DFT results

Task: estimate the isotropic Eliashberg theory in PBEsol result for Ba2V5As5 (space group I4/m).
Answer: superconducting temperature by isotropic Eliashberg theory 0.5 K

Q: What does isotropic Eliashberg theory in PBEsol give for TcMn6Os (space group P-6m2)?
A: The superconducting temperature by isotropic Eliashberg theory is 11.3 K.